{"formula": "Fe5Co4Pd", "sg": "P4/mmm, tetragonal", "case": "under biaxial strain of +1% in the (001) plane", "xc": "PBE", "strain perpendicular to the (001) plane [%]": -1.373}
{"formula": "ordered Ga0.75Al0.25As", "sg": "P-4m2, tetragonal", "case": "under biaxial strain of +2% in the (001) plane", "measured": "Ga0.75Al0.25As (alloy, F-43m): band gap = 1.81 eV (film, 300 K, direct, reflectivity)", "xc": "PBE0+D4", "calculated direct band gap [eV]": 1.856}